Simulation summary

## RbMnP (101) surface (space group P4/nmm), 14.5 Å thin film
DFT-LDA results
density of states within about 0.2 eV of the Fermi level: 0.734 states/eV per atom
largest spin moment on one atom: 2.749 μB

## HfTiMoNi (space group P4mm)
r2SCAN meta-GGA results
density of states within about 0.2 eV of the Fermi level: 0.823 states/eV per atom
mean Fermi velocity: 3.542 10⁵ m/s